Computed values

HSE06 run on 3C-GaP, substitutional tungsten on the gallium site, charge +1, spin 1, about Td symmetry, nucleus: Ga with 4 P at 2.36 to 2.37 Å, 7.71 Å from the atom with the most spin, mean of 12 alike (remark: the isotropic part lacks core polarization) finished: isotropic ⁶⁹Ga hyperfine coupling a = 2.14 MHz, axial ⁶⁹Ga hyperfine coupling b (A∥ = a + 2b) = 0.19 MHz
PBEsol on HSE06 geometries run on hexagonal GaN, aluminum-fluorine pair (Al_Ga–F_N), charge +1, spin 1/2, about Cs symmetry, nucleus: Ga with 4 N at 1.94 to 1.95 Å, 3.13 Å from the atom with the most spin, mean of 2 alike (remark: this charge is never the stable one; the isotropic part lacks core polarization) finished: isotropic ⁶⁹Ga hyperfine coupling a = 61.7 MHz, axial ⁶⁹Ga hyperfine coupling b (A∥ = a + 2b) = 2.43 MHz
HSE06 run on β-Ga2O3 [C2/m], Sr on Ga's site, charge +1, spin 1, on the Ga site with 6 O at a mean 2.00 Å, about Cs symmetry, nucleus: Ga with 6 O at 1.92 to 2.07 Å, 3.24 Å from the atom with the most spin, mean of 2 alike (remark: a lower, rearranged state exists; the isotropic part lacks core polarization) finished: isotropic ⁶⁹Ga hyperfine coupling a = -15.6 MHz, axial ⁶⁹Ga hyperfine coupling b (A∥ = a + 2b) = 0.21 MHz
r2SCAN on HSE06 geometries run on zinc-blende GaAs [F-43m], substitutional palladium on the gallium site, charge 0, spin 3/2, about Td symmetry, nucleus: Ga with 4 As at 2.45 Å, 6.92 Å from the atom with the most spin, mean of 12 alike (remark: the ground state is unsure; the isotropic part lacks core polarization; in a test radical the isotropic part was over 25% off the all-electron value) finished: isotropic ⁶⁹Ga hyperfine coupling a = 0.88 MHz, axial ⁶⁹Ga hyperfine coupling b (A∥ = a + 2b) = 0.19 MHz